Calculated properties

Ba on Hf's site next to W on Hf's site in monoclinic HfO2 (space group P21/c) (charge -1, spin 1/2, about C1 symmetry, nucleus: O with 1 W at 2.11 Å and 3 Hf at 2.17 to 2.36 Å, 2.11 Å from the atom with the most spin) was studied in HSE06 hybrid DFT, where its ¹⁷O A_iso equals -0.70 MHz, its electron–nuclear dipolar coupling constant T for ¹⁷O (A∥ = A_iso + 2T) equals -7.00 MHz, its ¹⁷O quadrupolar coupling constant CQ equals -1.78 MHz, its η equals 0.26, its N↑ − N↓ in the atom's Voronoi cell equals 0.056 electrons and its p contribution to the site's PAW-sphere spin magnetisation equals 0.021 electrons.